Simulation summary

DFT-r2SCAN run on NbMoSi2N5 (R3m, #160) finished: ρ_calc = 5.50 g/cm³, crystal binding energy relative to isolated atoms = 6.14 eV/atom, density of states at the Fermi level = 0.04 per eV per atom
DFT-r2SCAN run on Rb3CuF5 (P4/mbm, #127) finished: ρ_calc = 4.18 g/cm³, ΔE vs. competing phases = 7 meV per atom, crystal binding energy relative to isolated atoms = 3.78 eV/atom
DFT-r2SCAN run on NiCuBe2 (Fm-3m, #225) finished: ρ_calc = 6.38 g/cm³, ΔE vs. competing phases = 25 meV per atom, crystal binding energy relative to isolated atoms = 4.30 eV/atom, density of states at the Fermi level = 0.36 per eV per atom
DFT-r2SCAN run on LiZnP (P6_3mc, #186) finished: ρ_calc = 3.82 g/cm³, crystal binding energy relative to isolated atoms = 2.76 eV/atom
DFT-PBE run on KVCl3 (P6_3/mmc, #194) finished: ρ_calc = 2.56 g/cm³, ΔE vs. competing phases = -26 meV per atom, crystal binding energy relative to isolated atoms = 3.67 eV/atom
DFT-PBE run on VO2(M1) finished: ρ_calc = 4.62 g/cm³, ΔE vs. competing phases = 27 meV per atom, crystal binding energy relative to isolated atoms = 6.22 eV/atom, density of states at the Fermi level = 0.44 per eV per atom [observed: density = 4.65 g/cm³, cohesive energy = 5.9241 eV per atom (monoclinic, 0 K)]
DFT-PBE run on La2MgHfO6 (P2_1/c, #14) finished: ρ_calc = 7.12 g/cm³, ΔE vs. competing phases = 14 meV per atom, crystal binding energy relative to isolated atoms = 6.83 eV/atom
DFT-PBE run on Rb2CuVSe4 (Fddd, #70) finished: ρ_calc = 4.03 g/cm³, crystal binding energy relative to isolated atoms = 3.53 eV/atom
DFT-r2SCAN run on K2CrSe2 (Immm) finished: ρ_calc = 3.39 g/cm³, ΔE vs. competing phases = 8 meV per atom, crystal binding energy relative to isolated atoms = 3.16 eV/atom
DFT-PBE run on Ba2ReO5 (Cmcm), no spin finished: ρ_calc = 6.41 g/cm³, crystal binding energy relative to isolated atoms = 5.73 eV/atom, density of states at the Fermi level = 0.41 per eV per atom
DFT-r2SCAN run on LiIn2AlF6 (Fm-3m, #225) finished: ρ_calc = 4.69 g/cm³, ΔE vs. competing phases = 90 meV per atom, crystal binding energy relative to isolated atoms = 4.38 eV/atom
r2SCAN+U run on Mg3Cr2Si3O12 (Ia-3d) finished: ρ_calc = 3.85 g/cm³, ΔE vs. competing phases = 49 meV per atom [observed: density = 3.86 g/cm³ (knorringite)]
DFT-PBE run on Mg4OTe3 (P-43m, #215) finished: ρ_calc = 2.47 g/cm³, ΔE vs. competing phases = 192 meV per atom, crystal binding energy relative to isolated atoms = 3.19 eV/atom
DFT-r2SCAN run on U2Ni3Be (P6_3/mmc, #194) finished: ρ_calc = 13.15 g/cm³, ΔE vs. competing phases = 85 meV per atom, crystal binding energy relative to isolated atoms = 5.05 eV/atom, density of states at the Fermi level = 0.64 per eV per atom
DFT-r2SCAN run on BaZn2 (Imma, #74) finished: ρ_calc = 5.76 g/cm³, ΔE vs. competing phases = 26 meV per atom, crystal binding energy relative to isolated atoms = 1.86 eV/atom, density of states at the Fermi level = 0.54 per eV per atom
r2SCAN+rVV10 run on CsTlPb2F6 (Pmc2_1, #26) finished: ρ_calc = 7.18 g/cm³, ΔE vs. competing phases = 25 meV per atom, crystal binding energy relative to isolated atoms = 3.97 eV/atom
DFT-r2SCAN run on MgNi3B2 (P6/mmm, #191), treated as non-magnetic finished: ρ_calc = 6.08 g/cm³, crystal binding energy relative to isolated atoms = 4.98 eV/atom, density of states at the Fermi level = 0.41 per eV per atom
r2SCAN+rVV10 run on Li5BiI2 (P6_3mc, #186) finished: ρ_calc = 3.77 g/cm³, crystal binding energy relative to isolated atoms = 2.65 eV/atom
DFT-r2SCAN run on Na2MgTl6 (P63/mcm) finished: ρ_calc = 8.50 g/cm³, ΔE vs. competing phases = 39 meV per atom, crystal binding energy relative to isolated atoms = 1.87 eV/atom, density of states at the Fermi level = 0.36 per eV per atom
PBE+U run on LiNi2AlO4 (Cmmm) finished: ρ_calc = 4.93 g/cm³
DFT-r2SCAN run on V2CrRuP4 (Cmce, #64) finished: ρ_calc = 5.69 g/cm³, ΔE vs. competing phases = 92 meV per atom, crystal binding energy relative to isolated atoms = 4.77 eV/atom, density of states at the Fermi level = 0.51 per eV per atom
DFT-r2SCAN run on HfRh3 (Pm-3m), no spin finished: ρ_calc = 13.47 g/cm³, crystal binding energy relative to isolated atoms = 6.45 eV/atom, density of states at the Fermi level = 0.802 per eV per atom
DFT-r2SCAN run on ZrPd2Zn (I4/mmm, #139), treated as non-magnetic finished: ρ_calc = 9.55 g/cm³, crystal binding energy relative to isolated atoms = 4.52 eV/atom, density of states at the Fermi level = 0.358 per eV per atom
DFT-r2SCAN run on KNaO2 (I4_122, #98) finished: ρ_calc = 2.11 g/cm³, crystal binding energy relative to isolated atoms = 2.83 eV/atom
DFT-r2SCAN run on MnCo2P (Fm-3m) finished: ρ_calc = 7.77 g/cm³, ΔE vs. competing phases = 149 meV per atom, crystal binding energy relative to isolated atoms = 4.35 eV/atom, density of states at the Fermi level = 0.23 per eV per atom
DFT-r2SCAN run on OsO2 (P21/c) finished: ρ_calc = 11.80 g/cm³, crystal binding energy relative to isolated atoms = 5.64 eV/atom, density of states at the Fermi level = 0.211 per eV per atom [observed: OsO2 (P42/mnm): density = 11.37 g/cm³ (294.55 K, brown form), cohesive energy = 5.47 eV per atom (heats of formation)]
DFT-PBEsol run on VSb (Pnma, #62) finished: ρ_calc = 7.88 g/cm³, density of states at the Fermi level = 0.67 per eV per atom
r2SCAN+rVV10 run on NaP (P212121) finished: ρ_calc = 2.14 g/cm³, ΔE vs. competing phases = 6 meV per atom, crystal binding energy relative to isolated atoms = 2.84 eV/atom
r2SCAN+U+rVV10 run on Tl4Mg2FeCl11 (Amm2) finished: ρ_calc = 4.54 g/cm³
r2SCAN+U run on KNiFeF6 (F-43m, #216) finished: ρ_calc = 3.63 g/cm³, ΔE vs. competing phases = 14 meV per atom
DFT-PBEsol run on Mg2HgF6 (P-31m, #162) finished: ρ_calc = 5.25 g/cm³
DFT-r2SCAN run on Ni2BeH (I4mm, #107) finished: ρ_calc = 7.00 g/cm³, ΔE vs. competing phases = 60 meV per atom, crystal binding energy relative to isolated atoms = 4.04 eV/atom, density of states at the Fermi level = 0.33 per eV per atom